{"formula": "ZnMg3O4", "sg": "No. 12", "xc": "PET-OMat-S (machine-learned potential)", "mean lattice thermal conductivity at 300 K [W/(m K)]": 10.79, "mean lattice thermal conductivity at 300 K with a single isotope of each element [W/(m K)]": 11.12}
{"formula": "LuSeF", "sg": "No. 129", "xc": "PET-MAD-S 1.6 (machine-learned potential)", "mean lattice thermal conductivity at 300 K [W/(m K)]": 2.548, "lattice thermal conductivity across the c axis at 300 K [W/(m K)]": 3.252, "lattice thermal conductivity along the c axis at 300 K [W/(m K)]": 1.140, "mean lattice thermal conductivity at 300 K with a single isotope of each element [W/(m K)]": 2.568}
{"formula": "CsLiZnO2", "sg": "P3m1", "xc": "DFT (r2SCAN)", "mean lattice thermal conductivity at 300 K [W/(m K)]": 3.637, "lattice thermal conductivity across the c axis at 300 K [W/(m K)]": 4.120, "lattice thermal conductivity along the c axis at 300 K [W/(m K)]": 2.671, "mean lattice thermal conductivity at 300 K with a single isotope of each element [W/(m K)]": 3.648}
{"formula": "SnPbSi2O8", "sg": "C2/m", "xc": "DFT-PBEsol", "remark": "doubtful: two programs disagree under PBEsol", "mean lattice thermal conductivity at 300 K [W/(m K)]": 7.483, "mean lattice thermal conductivity at 300 K with a single isotope of each element [W/(m K)]": 7.545}
{"formula": "dilithium oxide", "sg": "No. 136", "case": "under biaxial strain of +3% in the (001) plane", "xc": "DFT-PBEsol", "remark": "doubtful", "mean lattice thermal conductivity at 300 K [W/(m K)]": 17.55, "lattice thermal conductivity across the c axis at 300 K [W/(m K)]": 13.37, "mean lattice thermal conductivity at 300 K with a single isotope of each element [W/(m K)]": 18.16}
{"formula": "chalcopyrite silver aluminum ditelluride", "case": "at 2 gigapascals", "xc": "PET-MAD-S 1.6+D3(BJ) (machine-learned potential)", "mean lattice thermal conductivity at 300 K [W/(m K)]": 1.469, "lattice thermal conductivity across the c axis at 300 K [W/(m K)]": 1.546, "lattice thermal conductivity along the c axis at 300 K [W/(m K)]": 1.315, "mean lattice thermal conductivity at 300 K with a single isotope of each element [W/(m K)]": 1.477}
{"formula": "Mg2TeSe", "sg": "No. 26", "xc": "PET-OMat-S (machine-learned potential)", "mean lattice thermal conductivity at 300 K [W/(m K)]": 8.395, "mean lattice thermal conductivity at 300 K with a single isotope of each element [W/(m K)]": 8.745}
{"formula": "Mg2K2AsSb", "sg": "No. 99", "xc": "PET-MAD-S 1.6 (machine-learned potential)", "mean lattice thermal conductivity at 300 K [W/(m K)]": 3.056, "lattice thermal conductivity across the c axis at 300 K [W/(m K)]": 3.962, "lattice thermal conductivity along the c axis at 300 K [W/(m K)]": 1.243, "mean lattice thermal conductivity at 300 K with a single isotope of each element [W/(m K)]": 3.095}